argutite (GeO2), substitutional Ni on the Ge site (Ni_Ge), charge -1, spin 1/2, about D2h symmetry, nucleus: Ni with 6 O at 1.88 to 2.00 Å, part of the defect and with the most spin / PBEsol on HSE06 geometries (remark: transition-metal guests' couplings missed their lab check; much of the isotropic part may be the PAW potential's error; the orbital term is left out, and may be large) / A_iso(⁶¹Ni) 40.7 MHz
baddeleyite (ZrO2), substitutional Ni on the Zr site (Ni_Zr), charge -2, spin 1, about C1 symmetry, nucleus: Ni with 5 O at 1.98 to 2.27 Å, part of the defect and with the most spin / HSE06 (remark: transition-metal guests' couplings missed their lab check; much of the isotropic part may be the PAW potential's error; the orbital term is left out, and may be large) / A_iso(⁶¹Ni) 72.2 MHz